Task: estimate the LAK result for GeSSe (P6_3mc, #186).
Answer: electron effective mass 0.31 electron masses

Q: What does r2SCAN+D3(BJ) give for LaAsO3 (R3m) (remark: doubtful: it relaxed to a cell whose proportions differ from the given one's by over 8%)?
A: The electron effective mass is 1.03 electron masses.